DFT results

[PBEsol] Ga2N4ScY (space group C2/m, monoclinic): mean electron effective mass = 0.45 m_e